Simulation summary

Calculations on SnBa2Sb3 (Pnma) with r2SCAN+rVV10 yield a bulk modulus K of 32 GPa. With DFT (r2SCAN), we obtain for a (-111)-oriented surface of Zn24CuCa7O32 (P1) a surface energy of 0.9 J/m². With G0W0 with the Bethe-Salpeter equation (from r2SCAN), we obtain for PrHf2F11 (Ibam) (remark: 4f levels left out) a computed E_g^opt (G0W0+BSE) of 8.98 eV, an energy of the lowest-lying direct excitonic state at the G₀W₀+BSE level of 9.07 eV and a computed excitonic binding energy entering the optical bandgap of 2.23 eV. Calculations on Pt4Mg7Ca3 (C2/m) with DFT (r2SCAN) yield a magnetization M of 0.0 μ_B/atom. With DFT (r2SCAN), we obtain for CuHf2Ge2 (C2/m) a formation energy per atom of -0.6 eV/atom. With DFT (r2SCAN), we obtain for Sc2Zr8O19 (P-4m2) a computed bandgap of 3.0 eV. With the study of doping limits (r2SCAN+rVV10, against HSE06's band edges), we obtain for Ba3Al2P4 (Pnma) an n-type Fermi-level limit below E_C of 0.00 eV and a p-type pinning energy relative to the VBM of 0.12 eV. Calculations on the (100) surface of Lu8Y7MnO24 (C2/m) with DFT (r2SCAN) yield a surface energy of 1.1 J/m².